Calculated properties

* the reaction SiH3Br* → SiH3* + Br* on Si-terminated C54-TiSi2(111) precovered with 17.6 Si per nm², 1.36 nm² cell: optB88-vdW//rev-vdW-DF2 (remark: not checked against measurements; the surface itself rearranges; the layer rearranges into a lower form than its reference; the layer has a lower arrangement that the search missed; the search may have missed a lower arrangement of the layer) ΔE<sub>rxn</sub> (species adsorbed separately) -1.82 eV